Calculated properties

When the neutral Sn_Au defect in AuCu₄Sn₃ in Pmm2 (32-atom supercell) is calculated with r2SCAN, the near-Fermi-level density of states (DOS, window half-width ≈ 0.4 eV) is 0.333 states/eV per atom. When S₄SeTeW₃ in Cm is calculated with GFN1-xTB (tight binding) (remark: doubtful: it relaxed to a cell whose proportions differ from the given one's by over 8%), the cell volume per atom is 17.7 Å3/atom. We ran PBEsol on Pd2Ga2Cd in P-3m1 and found that its cell volume per atom is 17.3 Å3/atom. We ran TM on the Ag_Ti defect in NiAs-type titanium monosulfide (on 1 of 18 sublattice sites) (remark: doubtful: it includes the strain energy of another functional's geometry) and found that its substitutional energy is 3.58 eV. When the (112̄0) surface of GaSnTi₄ in P6̄m2 (t_film = 4.6 Å) is calculated with HSE06 (remark: doubtful: it includes the strain energy of another functional's geometry), the surface energy is 1.67 J m⁻². We ran PBEsol on AgAl₆Cu₃Sc₂ in P6̄m2 and found that its formation enthalpy is -0.31 eV/atom. We ran LDA on the P_S defect (site 3 of 4) in S₅Se₃Sn₂Ti₂ in Cm (on 1 of 10 sublattice sites) (remark: doubtful: it includes the strain energy of another functional's geometry) and found that its substitutional energy is 1.99 eV. When the neutral S_Se defect (next to 3 Pt) in Pt₃S₄Se₄Sn in P3̄m1 (36-atom supercell) is calculated with r2SCAN+D3(BJ), the average outward movement of the atoms coordinating the defect site is -0.037 Å and the max. displacement of host atoms is 0.045 Å.